First-principles data

With HISS, we obtain for Al1 B2 (space group P6/mmm) (-0.5% uniaxial deformation along [0001]) a near-Fermi-level density of states (DOS, window half-width ≈ 0.2 eV) of 0.101 states/eV per atom, an elastic strain energy of 0.377 meV per atom and a uniaxial normal stress (compression negative) of -2.603 GPa.

With vdW-DF-cx, we obtain for Ba2 Ir1 O6 Zn1 (space group Fm-3m) (-1% biaxial strain parallel to (001)) (remark: not the ground state) a near-Fermi-level density of states (DOS, window half-width ≈ 0.2 eV) of 0.438 states/eV per atom, a spin polarization ratio near the Fermi energy of 27.71 % and a maximum atom-resolved spin moment of 1.201 μB.

With r2SCAN, we obtain for Ti2TaCu3 (space group Pmmm) a near-Fermi-level density of states (DOS, window half-width ≈ 0.2 eV) of 1.041 states/eV per atom and a bulk resistivity × MFP, directional mean of 6.335 10⁻¹⁶ Ω m².

With LDA, we obtain for ordered Hf0.5Ti1.5Zn (space group P-3m1) a near-Fermi-level density of states (DOS, window half-width ≈ 0.2 eV) of 1.609 states/eV per atom and a maximum atom-resolved spin moment of 0.000 μB.

With PBEsol+SOC, we obtain for C1 Ge4 Sn1 (space group I-4m2) (+0.75% biaxial strain parallel to (001)) (remark: doubtful: the average over energy may be far from the value at the Fermi level itself, and can even change the other way) a near-Fermi-level density of states (DOS, window half-width ≈ 0.2 eV) of 0.208 states/eV per atom.

Calculations on CaPdPtGa2 (space group I-4m2) with HSE06 yield a near-Fermi-level density of states (DOS, window half-width ≈ 0.2 eV) of 0.392 states/eV per atom.

Calculations on Ni2AuGa (space group P4/mmm) (+2.4% biaxial strain in the (001) plane) with r2SCAN-L yield a near-Fermi-level density of states (DOS, window half-width ≈ 0.2 eV) of 0.375 states/eV per atom, an average band velocity magnitude at E_F of 2.760 10⁵ m/s, an elastic strain energy of 5.774 meV per atom and an average in-plane normal stress (+ tensile, − compressive) of 3.385 GPa.

Calculations on Ag1 Al6 Ir1 Ti1 (space group P4mm) with MS-PBEl yield a near-Fermi-level density of states (DOS, window half-width ≈ 0.2 eV) of 0.388 states/eV per atom.

With AM05, we obtain for Co1 Ge1 Ta1 (space group P4/nmm) (constrained to the ZrCoGe lattice) a near-Fermi-level density of states (DOS, window half-width ≈ 0.2 eV) of 0.533 states/eV per atom.

Calculations on Ni1 Si1 Zn2 (space group I-4m2) with vdW-DF-cx yield a near-Fermi-level density of states (DOS, window half-width ≈ 0.2 eV) of 0.482 states/eV per atom and an average band velocity magnitude at E_F of 5.866 10⁵ m/s.

Calculations on Zr3ZnN (space group Pm-3m) with HSE06 yield a near-Fermi-level density of states (DOS, window half-width ≈ 0.2 eV) of 0.366 states/eV per atom.

With WC, we obtain for Co4PtAl5 (space group P4/mmm) (+1.12% shear strain between [110] and [001]) a near-Fermi-level density of states (DOS, window half-width ≈ 0.2 eV) of 0.349 states/eV per atom.

Calculations on Cd6 N1 Si2 (space group Fm-3m) (constrained to the Mg6Si2N lattice) with LAK yield a near-Fermi-level density of states (DOS, window half-width ≈ 0.2 eV) of 0.249 states/eV per atom.

With LDA, we obtain for TaV2 Laves phase (space group Fd-3m) (+1.6% biaxial strain parallel to (111)) a near-Fermi-level density of states (DOS, window half-width ≈ 0.2 eV) of 1.372 states/eV per atom, an elastic strain energy of 4.326 meV per atom and an average in-plane normal stress (+ tensile, − compressive) of 3.453 GPa.

With AM05, we obtain for Pt5 Ru1 (space group C2/m) a near-Fermi-level density of states (DOS, window half-width ≈ 0.2 eV) of 1.459 states/eV per atom.

Calculations on Pd3 Pt1 (space group Pmm2) with PBEsol yield a near-Fermi-level density of states (DOS, window half-width ≈ 0.2 eV) of 2.175 states/eV per atom, an average band velocity magnitude at E_F of 2.231 10⁵ m/s, an orientationally averaged unscreened plasma frequency of 5.839 eV and a bulk resistivity × MFP, directional mean of 4.865 10⁻¹⁶ Ω m².

Calculations on Ca1 Ge2 Pd1 Rh1 (space group I-4m2) with MS-B86bl yield a near-Fermi-level density of states (DOS, window half-width ≈ 0.2 eV) of 0.544 states/eV per atom.

With LDA (VWN), we obtain for C1 Ga2 Ti6 (space group P4/mmm) (uniaxially strained by +2% along [001], zero transverse strain) a near-Fermi-level density of states (DOS, window half-width ≈ 0.2 eV) of 1.074 states/eV per atom.

Calculations on ordered In0.25Al0.75P (space group I4/mmm) (constrained to the InAl3As4 lattice) with MS1 yield a near-Fermi-level density of states (DOS, window half-width ≈ 0.2 eV) of 0.472 states/eV per atom.

With PBEsol, we obtain for Au2 In2 Sb1 Sn1 (space group R3m) a near-Fermi-level density of states (DOS, window half-width ≈ 0.2 eV) of 0.336 states/eV per atom, a Voigt–Reuss–Hill shear modulus of 11.22 GPa, a VRH-averaged elastic modulus E of 32.07 GPa, an elastic stiffness constant C11 of 92.35 GPa, an elastic stiffness constant C12 of 64.07 GPa and an elastic stiffness constant C13 of 70.14 GPa.

Calculations on Nb2WTaC4 (space group Cm) with PBEsol yield a near-Fermi-level density of states (DOS, window half-width ≈ 0.2 eV) of 0.645 states/eV per atom, a Voigt–Reuss–Hill shear modulus of 161.8 GPa, a VRH-averaged elastic modulus E of 415.0 GPa, a Hill-averaged Poisson ratio of 0.282, an aggregate compressional wave velocity V_P of 6.888 km/s and a S-wave velocity of the polycrystalline material of 3.794 km/s.

Calculations on Al1 Ba1 Pd1 Si2 (space group I4mm) with HSE06 yield a near-Fermi-level density of states (DOS, window half-width ≈ 0.2 eV) of 0.288 states/eV per atom, a Voigt–Reuss–Hill shear modulus of 46.32 GPa, a VRH-averaged elastic modulus E of 115.6 GPa, an elastic stiffness constant C11 of 142.3 GPa, an elastic stiffness constant C12 of 43.43 GPa and an elastic stiffness constant C13 of 47.25 GPa.

Calculations on W (space group Pm-3n) (-0.75% biaxial strain parallel to (001)) with r2SCAN yield a near-Fermi-level density of states (DOS, window half-width ≈ 0.2 eV) of 0.283 states/eV per atom, an elastic strain energy of 4.156 meV per atom and an average in-plane normal stress (+ tensile, − compressive) of -5.590 GPa.

With LDA, we obtain for trigonal BaSi2 (-2.25% biaxial (11-20) strain at constant perpendicular cell length) a near-Fermi-level density of states (DOS, window half-width ≈ 0.2 eV) of 0.351 states/eV per atom, an average band velocity magnitude at E_F of 5.923 10⁵ m/s and an orientationally averaged unscreened plasma frequency of 4.035 eV.

Calculations on Ba2 Ir1 N1 Zn1 (space group P4/mmm) with HISS yield a near-Fermi-level density of states (DOS, window half-width ≈ 0.2 eV) of 0.406 states/eV per atom.

With HSE06, we obtain for F6 K2 Na1 Zn1 (space group Fm-3m) (remark: doubtful: the average over energy may be far from the value at the Fermi level itself, and can even change the other way) a near-Fermi-level density of states (DOS, window half-width ≈ 0.2 eV) of 0.792 states/eV per atom.

Calculations on Al3 Sn1 (space group Pm-3m) with LDA yield a near-Fermi-level density of states (DOS, window half-width ≈ 0.2 eV) of 0.406 states/eV per atom.

Calculations on Ir3 Mo1 Ru3 Ta1 (space group P-6m2) with r2SCAN+D3(BJ) yield a near-Fermi-level density of states (DOS, window half-width ≈ 0.2 eV) of 0.682 states/eV per atom.

With PBEsol+D3(BJ), we obtain for HgPbSe (space group P3m1) (on the lattice of HgSnSe) a near-Fermi-level density of states (DOS, window half-width ≈ 0.2 eV) of 0.217 states/eV per atom and an average band velocity magnitude at E_F of 7.624 10⁵ m/s.

With HSE06, we obtain for Au2 Ba1 Pd1 (space group R-3m) a near-Fermi-level density of states (DOS, window half-width ≈ 0.2 eV) of 0.402 states/eV per atom and an average band velocity magnitude at E_F of 7.354 10⁵ m/s.

Calculations on Al1 Ca1 Zn1 (space group C2/m) with HSE06 yield a near-Fermi-level density of states (DOS, window half-width ≈ 0.2 eV) of 0.361 states/eV per atom.

Calculations on perovskite SrFeO3 (+4.5% uniaxial deformation along [001]) with vdW-DF yield a near-Fermi-level density of states (DOS, window half-width ≈ 0.2 eV) of 0.237 states/eV per atom, a spin polarization ratio near the Fermi energy of -22.27 %, a maximum atom-resolved spin moment of 2.997 μB, an elastic strain energy of 11.91 meV per atom and a uniaxial normal stress (compression negative) of 6.526 GPa. Experiment gives unstrained SrFeO3 (cubic perovskite, Pm-3m) an ordered moment of 2.7 μB (for Fe, spiral order, near-stoichiometric oxygen).